Calculated properties

When a surface O atom (bonded to 2 Zn, and to In of the adsorbate; 0.1 Å above the adsorbate-free surface's top heavy atom) beside the adsorbed product of the step O-InMe(dmp)* + H2O → O-In(OH)(dmp)* + CH4 (earlier: InMe2(dmp) binds at O-H and loses Me as CH4; dmp = 3-dimethylaminopropyl) on hydroxylated wurtzite ZnO(0001), with 5.6 bridging OH per nm² (coverage 0.92 per nm²) is calculated with r²SCAN+rVV10 (remark: the slab has an unscreened polarization field; the product may have lower forms), the shortest O–Zn bond length is 1.99 angstrom, the d_max(O–Zn) is 2.05 angstrom and the d(O–In_ads) is 2.05 angstrom.